| Compound | System | Functional | Result |
|---|---|---|---|
| Si(111):H (1 H per top Si) | etch step (*Si)GeH3 + H2O(g) → *SiH + GeH3(OH)(g) (H2O breaking the last Ge-Si back bond), 1.15 nm² surface cell | r2SCAN+rVV10 | Δμ_⊥ per cell (initial surface → TS, outward positive) 0.48 e Å; transition-state Hirshfeld charge of the reacting silicon atom -0.08 e; transition-state Hirshfeld charge of the reacting germanium atom 0.35 e; transition-state Hirshfeld charge of the reacting oxygen atom -0.16 e; transition-state Hirshfeld charge of the reacting hydrogen atom 0.09 e; shift in the out-of-plane dipole per cell relative to the pre-step surface (positive toward vacuum, after reaction and loss of any volatile product) 0.00 e Å |
| α-quartz SiO2(0001) slab at a geminal hydroxyl coverage of 9.7 OH/nm² | etch step (*O)2Si(OH)2 + H3PO4(g) → (*O)Si(OH)2(OPO(OH)2) + *OH (H3PO4 breaking the Si-O back bond), 1.44 nm² surface cell | r2SCAN+rVV10 | dipole change Δμ per cell along the outward surface normal (adsorbed-product state minus starting surface) -0.07 e Å |
| otherwise passivated Si(001)-(2×1):Cl surface | reaction CH3* + H* → CH4(g) (recombinative desorption) at the two atoms of one dimer (Ge-CH3 and Ge-H), 2.36 nm² supercell | r2SCAN+rVV10 | Δμ_⊥ per cell (TS minus unreacted surface, positive toward vacuum) 0.07 e Å; transition-state Hirshfeld charge of the reacting hydrogen atom 0.03 e; transition-state Hirshfeld charge of the reacting carbon atom -0.15 e; difference in surface-normal dipole per cell, reacted surface without any gaseous product minus the step's starting surface (positive towards the vacuum) -0.13 e Å |
| Ge(110), with one H on each top Ge atom | etch step (*Ge)(*GeH)2GeF + HF(g) + H2O(g) → (*Ge)(*GeH)GeF2 + *GeH2 + H2O(g) (HF breaking the Ge-Ge chain bond, with H2O as the proton's relay), 1.36 nm² cell | r2SCAN+rVV10 | Δμ_⊥ per cell (initial surface → TS, outward positive) -0.06 e Å; transition-state Hirshfeld charge of the reacting fluorine atom -0.26 e; transition-state Hirshfeld charge of the reacting oxygen atom -0.19 e; shift in the out-of-plane dipole per cell relative to the pre-step surface (positive toward vacuum, after reaction and loss of any volatile product) -0.08 e Å |